the aqueous cleavage of the In-P bond of InCl2(H2O)-PH2 (a cluster model of InP) by acid hydrolysis with H3O⁺, 3 further explicit waters, etchant at 1 mol/L, hydrolysis
functional: LC-ωPBE-D3(BJ)/SMD//B3LYP-D4
remark: this method missed its lab check; includes the metal's uptake of water; the metal may hold too few waters
Gibbs energy of the first transition state relative to the separated reactants, 2 H transfers, 25 °C: 53.9 kJ/mol

H2O2-mediated Ta–O bond scission in the Ta2O5 model cluster TaO(OH)2-OTaO(OH)2 in water without cleavage of the etchant's O–O bond, 3 further explicit waters, etchant at 1 mol/L, a path on which the metal first binds the new group
functional: r2SCAN-D4/SMD//B3LYP-D4
remark: this method missed its lab check; includes the metal's uptake of water; the metal may hold too few waters; forms with a further bridge, which can be much lower, were left out
Gibbs energy of activation Δ‡G for TS1 measured from the isolated reactants (formation of the Ta-O bond, 25 °C): -59.3 kJ/mol
ΔG for forming the first intermediate, with the bond unbroken and a new non-water ligand on the metal, from the separate reactants at 25 °C: -92.9 kJ/mol
G_rel of the 3rd TS (2 H transfers, T = 25 °C, separated reactants as reference): -70.2 kJ/mol

the aqueous cleavage of the Ge-Cl bond of Ge(OH)3-Cl by HCl, 3 further explicit waters, etchant at 1 mol/L, its parts already together, associative path
functional: r2SCAN-D4/SMD//B3LYP-D4
remark: this method missed its lab check; in ωB97M-V/SMD it lies below a neighboring minimum, so is no barrier from that side
Gibbs energy of activation Δ‡G for TS1 measured from the isolated reactants (formation of the Ge-Cl bond, 25 °C): 19.4 kJ/mol
relative free energy of TS2 at 25 °C (Ge-Cl cleavage, separated reactants taken as zero): 19.7 kJ/mol

Si-H bond oxidation by peracetic acid (CH3CO3H) together with HF in water, with the Si(SiH3)2(OH)-H cluster representing silicon, 3 further explicit waters, etchant at 1 mol/L, its parts already together, multistep oxidation
functional: PBE0-D3(BJ)/SMD//B3LYP-D4
remark: this method missed its lab check; in ωB97M-V/SMD it lies below a neighboring minimum, so is no barrier from that side
G_rel of the Si–O bond-forming, H-transfer transition state TS1 (25 °C, zero at separated reactants): 54.2 kJ/mol